Simulation summary

Compound & Symmetry & System & Functional & Remark & ¹³⁹La isotropic hyperfine coupling constant [MHz] & Anisotropic ¹³⁹La hyperfine coupling constant b (A∥ = a + 2b) [MHz] \\
\hline
hexagonal La$_{2}$O$_{3}$ & P-3m1 & pair made of a native O interstitial and a Si-for-La substitution, charge +2, spin 1/2, about Cs symmetry, nucleus: La with 7 O at 2.31 to 2.73 Å, 3.3 Å from the atom with the most spin, mean of 2 alike & PBEsol on HSE06 geometries & the isotropic part lacks core polarization & -1.44 & 4.50 \\
baddeleyite-type HfO$_{2}$ & - & pair made of a Zr-for-Hf substitution and a La-for-Hf substitution, charge +2, spin 3/2, about C1 symmetry, nucleus: La with 7 O at 2.34 to 2.42 Å, part of the defect, 4.31 Å from the atom with the most spin & r2SCAN on HSE06 geometries & the isotropic part lacks core polarization & 79.1 & -11.0 \\